DFT results

Crystal  Symmetry  System  Theory  Density [g/cm³]  Volume change from the perfect crystal with as many sites (uncertain by 0.5 points or more) [%]
Ru  P63/mmc, No. 194  randomly distributed substitutional Ag on Ru sites, concentration of 6.2 per 100 host sites  PBEsol  12.6  1.3